{"formula": "Ga3AlPAs3", "sg": "Amm2", "case": "+1.5% biaxial strain in the (001) plane", "xc": "DFT-PBEsol", "total energy per atom referenced to zero strain [meV atom⁻¹]": 3.551, "average of the two in-plane principal stresses (tension taken as positive) [GPa]": 1.690}
{"formula": "rhombohedral RhKSe2", "sg": "#160", "case": "(0001) in-plane biaxial strain of -1.5%", "xc": "rev-vdW-DF2", "total energy per atom referenced to zero strain [meV atom⁻¹]": 4.041, "average of the two in-plane principal stresses (tension taken as positive) [GPa]": -1.888}
{"formula": "rhombohedral HfHgCl6", "sg": "#148", "case": "+1.5% [0001] uniaxial strain", "xc": "r2SCAN+D3(BJ)-ATM", "total energy per atom referenced to zero strain [meV atom⁻¹]": 0.721, "tension-positive uniaxial stress [GPa]": 0.614}
{"formula": "chalcopyrite MgGeP2", "case": "+0.8% [001] uniaxial strain", "xc": "DFT (LDA)", "total energy per atom referenced to zero strain [meV atom⁻¹]": 0.162, "tension-positive uniaxial stress [GPa]": 0.320}
{"formula": "orthorhombic Al2Co3Ge2", "sg": "#71", "case": "(100) in-plane biaxial strain of +0.5%", "xc": "CHGNet 0.3.0 (machine-learned potential)", "total energy per atom referenced to zero strain [meV atom⁻¹]": 0.284, "average of the two in-plane principal stresses (tension taken as positive) [GPa]": 0.707}
{"formula": "B19 RhMo", "sg": "#51", "case": "+2.4% [010] uniaxial strain", "xc": "WC", "remark": "doubtful", "total energy per atom referenced to zero strain [meV atom⁻¹]": 11.87}
{"formula": "trigonal HgB2C8N8", "sg": "#164", "case": "(0001) in-plane biaxial strain of +1.5%", "xc": "PET-MAD-S 1.6+D3(BJ) (machine-learned potential)", "total energy per atom referenced to zero strain [meV atom⁻¹]": 0.803, "average of the two in-plane principal stresses (tension taken as positive) [GPa]": 0.528}
{"formula": "tetragonal Cd4MgO5", "sg": "#87", "case": "(100) in-plane biaxial strain of +1%", "xc": "SevenNet-0 (machine-learned potential)", "total energy per atom referenced to zero strain [meV atom⁻¹]": 1.317, "average of the two in-plane principal stresses (tension taken as positive) [GPa]": 1.609}
{"formula": "monoclinic CaClI", "sg": "#12", "case": "+3% [001] uniaxial strain", "xc": "r2SCAN+D3(BJ)", "total energy per atom referenced to zero strain [meV atom⁻¹]": 3.056, "tension-positive uniaxial stress [GPa]": 0.947}
{"formula": "fcc Ir", "sg": "#225", "case": "-0.8% [110] uniaxial strain", "xc": "PET-MAD-S 1.6 (machine-learned potential)", "total energy per atom referenced to zero strain [meV atom⁻¹]": 1.253, "tension-positive uniaxial stress [GPa]": -3.698}
{"formula": "rhombohedral Al2NP", "sg": "#160", "case": "-4.5% (0001) biaxial strain, out-of-plane dimension fixed", "xc": "hybrid DFT (HSE06)", "total energy per atom referenced to zero strain [meV atom⁻¹]": 58.04, "average of the two in-plane principal stresses (tension taken as positive) [GPa]": -15.26}
{"formula": "tetragonal Bi2Mg2Sr", "sg": "#139", "case": "(001) in-plane biaxial strain of +1%", "xc": "SevenNet-l3i5+D3(BJ) (machine-learned potential)", "total energy per atom referenced to zero strain [meV atom⁻¹]": 0.991, "average of the two in-plane principal stresses (tension taken as positive) [GPa]": 0.508}
{"formula": "Mg2ZnO3", "sg": "Immm", "case": "+0.8% uniaxial strain along [001]", "xc": "PET-OMat-S (machine-learned potential)", "total energy per atom referenced to zero strain [meV atom⁻¹]": 0.461, "tension-positive uniaxial stress [GPa]": 1.916}
{"formula": "LiScC", "sg": "F-43m", "case": "+2% uniaxial strain along [111]", "xc": "SCAN", "total energy per atom referenced to zero strain [meV atom⁻¹]": 1.814, "tension-positive uniaxial stress [GPa]": 2.558}
{"formula": "orthorhombic In5NP3As", "sg": "#44", "case": "-1% [100] uniaxial strain", "xc": "SevenNet-l3i5 (machine-learned potential)", "total energy per atom referenced to zero strain [meV atom⁻¹]": 0.636, "tension-positive uniaxial stress [GPa]": -0.828}
{"formula": "In2GaTe2Se", "sg": "P-3m1", "case": "+3% biaxial strain in the (11-20) plane", "xc": "optPBE-vdW", "total energy per atom referenced to zero strain [meV atom⁻¹]": 9.468, "average of the two in-plane principal stresses (tension taken as positive) [GPa]": 1.843}
{"formula": "tetragonal Zn3Mg2O5", "sg": "#139", "case": "+3% (001) biaxial strain, out-of-plane dimension fixed", "xc": "rigid-ion Morse (force field)", "total energy per atom referenced to zero strain [meV atom⁻¹]": 19.09, "average of the two in-plane principal stresses (tension taken as positive) [GPa]": 10.01}
{"formula": "tetragonal ZnMgTe2", "sg": "#115", "case": "(100) in-plane biaxial strain of +1%", "xc": "PET-OMat-S (machine-learned potential)", "total energy per atom referenced to zero strain [meV atom⁻¹]": 1.467, "average of the two in-plane principal stresses (tension taken as positive) [GPa]": 0.712}
{"formula": "coesite (SiO2)", "sg": "C2/c", "case": "-0.5% biaxial strain in the (010) plane", "xc": "Vashishta (force field)", "total energy per atom referenced to zero strain [meV atom⁻¹]": 0.195, "average of the two in-plane principal stresses (tension taken as positive) [GPa]": -0.531}
{"formula": "tetragonal PdTa2", "sg": "#129", "case": "+0.75% shear deformation between [001] and [100]", "xc": "PET-OMAD-S (machine-learned potential)", "total energy per atom referenced to zero strain [meV atom⁻¹]": 0.254, "τ [GPa]": 0.625}
{"formula": "trigonal Mg2SrN2", "sg": "#164", "case": "ε = +1.5% along [1-100], all other strain components zero", "xc": "OFR2", "total energy per atom referenced to zero strain [meV atom⁻¹]": 1.743, "tension-positive uniaxial stress [GPa]": 2.858}
{"formula": "cubic AuBa2P", "sg": "#225", "case": "+1.5% (111) biaxial strain, out-of-plane dimension fixed", "xc": "MACE-MPA-0 (machine-learned potential)", "total energy per atom referenced to zero strain [meV atom⁻¹]": 2.817, "average of the two in-plane principal stresses (tension taken as positive) [GPa]": 0.905}
{"formula": "rock-salt InN", "sg": "Fm-3m", "case": "-3% uniaxial strain along [110]", "xc": "SevenNet-l3i5 (machine-learned potential)", "total energy per atom referenced to zero strain [meV atom⁻¹]": 8.645, "tension-positive uniaxial stress [GPa]": -7.214}
{"formula": "LiMoOsAl", "sg": "F-43m", "case": "+1.2% biaxial strain in the (001) plane", "xc": "PET-OMat-S (machine-learned potential)", "total energy per atom referenced to zero strain [meV atom⁻¹]": 3.084, "average of the two in-plane principal stresses (tension taken as positive) [GPa]": 2.957}
{"formula": "monoclinic ZrHfSe2Te2", "sg": "#8", "case": "(100) in-plane biaxial strain of +1.5%", "xc": "HSE06+D3(BJ)", "total energy per atom referenced to zero strain [meV atom⁻¹]": 3.408, "average of the two in-plane principal stresses (tension taken as positive) [GPa]": 1.543}
{"formula": "Heusler SnPd2Hf", "case": "+1.6% (001) biaxial strain, out-of-plane dimension fixed", "xc": "SevenNet-l3i5 (machine-learned potential)", "total energy per atom referenced to zero strain [meV atom⁻¹]": 7.677, "average of the two in-plane principal stresses (tension taken as positive) [GPa]": 4.106}
{"formula": "AgAuAl2O4", "sg": "P-6m2", "case": "+3% uniaxial strain along [0001], other dimensions held", "xc": "DFT (r2SCAN)", "total energy per atom referenced to zero strain [meV atom⁻¹]": 14.26, "tension-positive uniaxial stress [GPa]": 13.50}
{"formula": "In2SnBi2", "sg": "C2/m", "case": "+0.5% biaxial strain in the (100) plane", "xc": "DFT (r2SCAN)", "total energy per atom referenced to zero strain [meV atom⁻¹]": 0.299, "average of the two in-plane principal stresses (tension taken as positive) [GPa]": 0.286}
{"formula": "AgZnPO4", "sg": "I-4", "case": "+1.6% biaxial strain in the (001) plane", "xc": "PBEsol+U", "total energy per atom referenced to zero strain [meV atom⁻¹]": 1.169, "average of the two in-plane principal stresses (tension taken as positive) [GPa]": 0.847}
{"formula": "tetragonal CaCs2Cl2I2", "sg": "#139", "case": "-1.5% [100] uniaxial strain", "xc": "DFT-PBEsol", "total energy per atom referenced to zero strain [meV atom⁻¹]": 0.989, "tension-positive uniaxial stress [GPa]": -0.548}
{"formula": "orthorhombic Sc2RbCl7", "sg": "#65", "case": "(001) in-plane biaxial strain of +3%", "xc": "PET-OMat-S (machine-learned potential)", "total energy per atom referenced to zero strain [meV atom⁻¹]": 12.31, "average of the two in-plane principal stresses (tension taken as positive) [GPa]": 2.276}
{"formula": "hexagonal SrBa2Cl6", "sg": "#189", "case": "+1.5% shear deformation between [1-100] and [0001]", "xc": "DFT-PBEsol", "total energy per atom referenced to zero strain [meV atom⁻¹]": 0.378, "τ [GPa]": 0.303}